First-principles data

amorphous Al61La27Nb12 oxide by r²SCAN+rVV10 (remark: a learned potential made the glass) -> density 4.518 g/cm³, Young's modulus 109 GPa, mean coordination of the cations 5.43, mean bond length 2.098 Å, formation energy -3.34 eV/atom
non-crystalline S<sub>45</sub>Te<sub>45</sub>Ge<sub>5</sub>Si<sub>5</sub> by r²SCAN with HSE06's shift (remark: a learned potential made the glass; this method failed a lab check: Tauc gap, between like materials) -> computed Tauc gap 0.886 eV
non-crystalline Si<sub>0.59</sub>Mg<sub>0.35</sub>Y<sub>0.06</sub>O<sub>0.99</sub>N<sub>0.42</sub> by r²SCAN+rVV10 (remark: a learned potential made the glass) -> density 2.998 g/cm³, Young's modulus 124 GPa, mean coordination of the cations 4.43, mean bond length 1.881 Å, formation energy -2.43 eV/atom
non-crystalline SiO<sub>2</sub>-Y<sub>2</sub>O<sub>3</sub>-Al<sub>2</sub>O<sub>3</sub>-B<sub>2</sub>O<sub>3</sub> (20 mol% Y<sub>2</sub>O<sub>3</sub>, 15.7 mol% Al<sub>2</sub>O<sub>3</sub> and 7.1 mol% B<sub>2</sub>O<sub>3</sub>, balance SiO<sub>2</sub>) by r²SCAN with HSE06's shift (remark: a learned potential made the glass) -> computed Tauc gap 6.37 eV, refractive index at 633 nm 1.670
non-crystalline TiO<sub>2</sub>-Al<sub>2</sub>O<sub>3</sub> (32.5 mol% Al<sub>2</sub>O<sub>3</sub>, balance TiO<sub>2</sub>) by r²SCAN with HSE06's shift (remark: a learned potential made the glass) -> computed Tauc gap 4.14 eV, refractive index at 633 nm 2.103
a-Co<sub>77</sub>B<sub>15</sub>Nb<sub>8</sub> by r²SCAN (remark: a learned potential made the glass) -> density 8.505 g/cm³, mean coordination 12.2, mean bond length 2.467 Å, formation energy 0.0389 eV/atom
non-crystalline Si<sub>0.67</sub>Ca<sub>0.19</sub>Ba<sub>0.14</sub>O<sub>0.54</sub>N<sub>0.75</sub> by r²SCAN+rVV10 (remark: a learned potential made the glass) -> density 3.395 g/cm³, Young's modulus 109 GPa, mean coordination of the cations 4.84, mean bond length 2.127 Å, formation energy -2.01 eV/atom
amorphous Ge30As27S43 by r²SCAN+D3 (remark: a learned potential made the glass) -> formation energy -0.124 eV/atom
non-crystalline Al<sub>2</sub>O<sub>3</sub>/ZrO<sub>2</sub>-doped SiO<sub>2</sub> (12.4 mol% Al<sub>2</sub>O<sub>3</sub> and 6.7 mol% ZrO<sub>2</sub>) by r²SCAN (remark: a learned potential made the glass) -> static dielectric constant 5.23
non-crystalline Ta<sub>2</sub>O<sub>5</sub>-Bi<sub>2</sub>O<sub>3</sub>-PbO-TiO<sub>2</sub> (23.1 mol% PbO, 23.1 mol% TiO<sub>2</sub> and 15.4 mol% Bi<sub>2</sub>O<sub>3</sub>, balance Ta<sub>2</sub>O<sub>5</sub>) by r²SCAN+rVV10 (remark: a learned potential made the glass) -> density 7.673 g/cm³, Young's modulus 66.8 GPa, mean coordination of the cations 5.72, mean bond length 2.123 Å, formation energy -2.64 eV/atom
a-Co<sub>46</sub>Fe<sub>40</sub>P<sub>14</sub> by r²SCAN (remark: a learned potential made the glass) -> density 7.815 g/cm³, mean coordination 12.4, mean bond length 2.531 Å, formation energy -0.0678 eV/atom
non-crystalline S<sub>50</sub>Te<sub>37</sub>Ge<sub>13</sub> by r²SCAN with HSE06's shift (remark: a learned potential made the glass; this method failed a lab check: Tauc gap, between like materials) -> computed Tauc gap 0.928 eV
non-crystalline ZnO-In<sub>2</sub>O<sub>3</sub>-WO<sub>3</sub> (23 mol% WO<sub>3</sub> and 14.9 mol% In<sub>2</sub>O<sub>3</sub>, balance ZnO) by r²SCAN+rVV10 (remark: a learned potential made the glass) -> density 6.363 g/cm³, Young's modulus 76.0 GPa, mean coordination of the cations 4.90, mean bond length 2.009 Å, formation energy -1.83 eV/atom
amorphous Ti75Ba25 oxide by r²SCAN (remark: a learned potential made the glass) -> static dielectric constant 22.1
amorphous Al67Si17Zr16 oxide by r²SCAN with HSE06's shift (remark: a learned potential made the glass) -> computed Tauc gap 5.47 eV, refractive index at 633 nm 1.760
non-crystalline SiO<sub>2</sub>-GeO<sub>2</sub>-CaO (24 mol% GeO<sub>2</sub> and 10 mol% CaO, balance SiO<sub>2</sub>) by r²SCAN+rVV10 (remark: a learned potential made the glass) -> density 2.762 g/cm³, Young's modulus 57.7 GPa, mean coordination of the cations 4.18, mean bond length 1.756 Å, formation energy -2.69 eV/atom
non-crystalline La<sub>2</sub>O<sub>3</sub>-TiO<sub>2</sub> (41.8 mol% La<sub>2</sub>O<sub>3</sub>, balance TiO<sub>2</sub>) by r²SCAN with HSE06's shift (remark: a learned potential made the glass) -> computed Tauc gap 4.56 eV, refractive index at 633 nm 2.146
amorphous As16Se52Te32 by r²SCAN+rVV10 (remark: a learned potential made the glass) -> density 4.926 g/cm³, Young's modulus 16.1 GPa, mean coordination 2.27, mean bond length 2.545 Å, formation energy 0.0523 eV/atom
amorphous Si65Ca35 oxynitride with 50% N by r²SCAN with HSE06's shift (remark: a learned potential made the glass) -> computed Tauc gap 4.88 eV, refractive index at 633 nm 1.834
non-crystalline Zr<sub>0.37</sub>La<sub>0.36</sub>Hf<sub>0.27</sub>O<sub>1.56</sub>N<sub>0.17</sub> by r²SCAN with HSE06's shift (remark: a learned potential made the glass) -> computed Tauc gap 4.18 eV, refractive index at 633 nm 2.167
non-crystalline B<sub>0.5</sub>Si<sub>0.5</sub>O<sub>1.55</sub>N<sub>0.13</sub> by r²SCAN+rVV10 (remark: a learned potential made the glass) -> density 2.104 g/cm³, Young's modulus 46.5 GPa, mean coordination of the cations 3.46, mean bond length 1.521 Å, formation energy -2.59 eV/atom
amorphous Fe85P10B5 by r²SCAN (remark: a learned potential made the glass) -> density 7.291 g/cm³, mean coordination 12.4, mean bond length 2.548 Å, formation energy -0.00341 eV/atom
non-crystalline Ge<sub>0.3</sub>Se<sub>0.2</sub>S<sub>0.5</sub> by r²SCAN (remark: a learned potential made the glass) -> static dielectric constant 6.25
non-crystalline Si<sub>0.89</sub>Zr<sub>0.11</sub>ON<sub>0.67</sub> by r²SCAN (remark: a learned potential made the glass) -> static dielectric constant 7.16
non-crystalline SiO<sub>2</sub>/Lu<sub>2</sub>O<sub>3</sub>-doped HfO<sub>2</sub> (12 mol% SiO<sub>2</sub> and 8.7 mol% Lu<sub>2</sub>O<sub>3</sub>) by r²SCAN with HSE06's shift (remark: a learned potential made the glass) -> computed Tauc gap 5.57 eV, refractive index at 633 nm 1.988
non-crystalline Mg<sub>0.5</sub>Si<sub>0.5</sub>O<sub>1.19</sub>N<sub>0.21</sub> by r²SCAN (remark: a learned potential made the glass) -> static dielectric constant 8.46
amorphous Ti56Bi44 oxide by r²SCAN with HSE06's shift (remark: a learned potential made the glass) -> computed Tauc gap 3.73 eV, refractive index at 633 nm 2.424
amorphous Si39Al26B18Ca17 oxide by r²SCAN with HSE06's shift (remark: a learned potential made the glass) -> computed Tauc gap 6.74 eV, refractive index at 633 nm 1.554
non-crystalline S<sub>42</sub>Ge<sub>40</sub>Si<sub>18</sub> by r²SCAN+D3 (remark: a learned potential made the glass) -> formation energy -0.191 eV/atom
non-crystalline S<sub>49</sub>Ge<sub>46</sub>Te<sub>5</sub> by r²SCAN with HSE06's shift (remark: a learned potential made the glass; this method failed a lab check: Tauc gap, between like materials) -> computed Tauc gap 1.11 eV
non-crystalline ZrO<sub>2</sub>-TiO<sub>2</sub>-PbO (30 mol% TiO<sub>2</sub> and 20 mol% PbO, balance ZrO<sub>2</sub>) by r²SCAN with HSE06's shift (remark: a learned potential made the glass) -> computed Tauc gap 4.01 eV, refractive index at 633 nm 2.255
non-crystalline Si<sub>0.5</sub>B<sub>0.22</sub>Mg<sub>0.18</sub>Al<sub>0.1</sub>O<sub>1.21</sub>N<sub>0.3</sub> by r²SCAN+rVV10 (remark: a learned potential made the glass) -> mean bond length 1.718 Å, formation energy -2.48 eV/atom